Simulation summary

[HSE06 on r2SCAN geometries] amorphous InGaZnO4 quenched at 3 K/ps, O atom (bonded to 1 In and 2 Ga; 3.18 Å from the defect) at interstitial H (charge +1; as a hydroxyl; nearest metals Ga at 2.3 Å, Ga at 2.6 Å, In at 2.8 Å, In at 3.1 Å and In at 3.1 Å) (remark: such values missed their lab check; a learned potential made the glass): C_Q(¹⁷O) = 3.89 MHz